Calculated properties

[binary-encounter-Bethe (BEB) theory on Hartree-Fock orbitals with an ωB97M-V threshold] gaseous SnCl4(py), name: tetrachloro(pyridine)tin (remark: this method missed its lab check): peak electron-impact total ionization cross section (TICS) = 26.7 Å²